Simulation summary

monoclinic CuTeSeBr [P21/c] / r²SCAN+rVV10 / theoretical density 5.46 g cm⁻³ / energy relative to the most stable decomposition products -23 meV atom⁻¹ / cohesive energy E_c 2.97 eV/atom
tetragonal molybdenum rhenium aluminum silicide MoReAl2Si2 [P4mm] / r²SCAN / theoretical density 7.83 g cm⁻³ / energy relative to the most stable decomposition products 51 meV atom⁻¹ / cohesive energy E_c 5.37 eV/atom / DOS at the Fermi level 0.47 per eV per atom
hexagonal zirconium aluminum carbide Zr10Al9C16 [P63/mmc] / r²SCAN / theoretical density 5.22 g cm⁻³ / energy relative to the most stable decomposition products 0 meV atom⁻¹ / cohesive energy E_c 6.74 eV/atom / DOS at the Fermi level 0.08 per eV per atom
trigonal Sr3LaAgMn2O9 [P3] / r²SCAN+U / theoretical density 5.98 g cm⁻³ / energy relative to the most stable decomposition products 20 meV atom⁻¹
rhombohedral ZnGaPS [R3m] / r²SCAN / theoretical density 4.12 g cm⁻³ / energy relative to the most stable decomposition products 20 meV atom⁻¹ / cohesive energy E_c 3.40 eV/atom
cubic scandium carbide Sc4C3 [I-43d] / r²SCAN+rVV10 / theoretical density 3.87 g cm⁻³ / energy relative to the most stable decomposition products -57 meV atom⁻¹ / cohesive energy E_c 6.37 eV/atom
tetragonal Cu2BeGeS4 [I-4] / r²SCAN / theoretical density 4.08 g cm⁻³ / energy relative to the most stable decomposition products -1 meV atom⁻¹ / cohesive energy E_c 4.03 eV/atom
tetragonal KMg3GeAs [P4/nmm] / r²SCAN / theoretical density 2.99 g cm⁻³ / energy relative to the most stable decomposition products 0 meV atom⁻¹ / cohesive energy E_c 2.73 eV/atom
hexagonal NaGeN [P63mc] / r²SCAN / theoretical density 4.23 g cm⁻³
orthorhombic barium palladium oxide BaPd2O3 [Cmmm] / r²SCAN / theoretical density 6.83 g cm⁻³ / energy relative to the most stable decomposition products 140 meV atom⁻¹ / cohesive energy E_c 4.39 eV/atom
rhombohedral CaAl3 intermetallic [R-3m] / r²SCAN / theoretical density 2.47 g cm⁻³ / energy relative to the most stable decomposition products 8 meV atom⁻¹ / cohesive energy E_c 3.48 eV/atom / DOS at the Fermi level 0.41 per eV per atom
monoclinic hafnium titanate [P2/c] / r²SCAN / theoretical density 7.67 g cm⁻³ / energy relative to the most stable decomposition products 17 meV atom⁻¹ / cohesive energy E_c 7.28 eV/atom; vs lab value: HfTiO4 (Pbcn): density 7.21 g/cm³
orthorhombic rhenium iridium silicide ReIrSi3 [Pbcn] / r²SCAN / theoretical density 10.80 g cm⁻³ / energy relative to the most stable decomposition products 33 meV atom⁻¹ / cohesive energy E_c 6.25 eV/atom
hexagonal LaHS [P-6m2] / r²SCAN / theoretical density 5.17 g cm⁻³ / energy relative to the most stable decomposition products 44 meV atom⁻¹ / cohesive energy E_c 4.88 eV/atom
monoclinic Bi2Hg4TaO2F8 [Pc] / r²SCAN+rVV10 / theoretical density 9.19 g cm⁻³ / energy relative to the most stable decomposition products 95 meV atom⁻¹ / cohesive energy E_c 3.82 eV/atom / DOS at the Fermi level 0.09 per eV per atom
rhombohedral Ir4Pt intermetallic [R-3m] / r²SCAN / theoretical density 22.22 g cm⁻³ / energy relative to the most stable decomposition products 27 meV atom⁻¹ / cohesive energy E_c 6.78 eV/atom / DOS at the Fermi level 1.02 per eV per atom